[DFT-r2SCAN] amorphous InGaZnO4, Ga atom (bonded to 4 O; 2.50 Å from the defect) at interstitial H (charge -1; as H on metal; nearest metals Ga at 1.5 Å, Zn at 2.3 Å, Ga at 2.5 Å, Ga at 2.9 Å and Zn at 3.0 Å) (remark: not checked against measurements; a learned potential made the glass; the structure isn't a minimum in HSE06; usually not the lowest form at this charge; without the cell's charged background, about 0.2 eV higher per unit of positive charge; with the core hole its sign may differ): initial-state Ga 1s binding energy relative to the average for gallium in the defect-free film = 0.05 eV, initial-state Ga 1s core-level binding energy shift relative to the same atom in the defect-free structure = 0.08 eV